compound; space group; theory; calculated density [g/cm^3]; E_compound − E_competing phases [meV per atom]; E_coh [eV atom⁻¹]
ordered Cs0.75Rb0.25Ge0.25Si0.75; P-43n; r²SCAN; 3.43; 6; 2.77